Simulation summary

one-shot HSE06 on r²SCAN+rVV10 orbitals and geometries gives a self-standing CeO2(100) film of 6 cationic layers derived from the bulk Fm-3m fluorite structure (with 4 adsorbed H2O per face in a 29 Å² surface unit cell) (remark: not checked against measurements) an energy relative to the bulk cubic (fluorite, Fm-3m) phase and free H2O at 0 K of -161.7 meV per cation.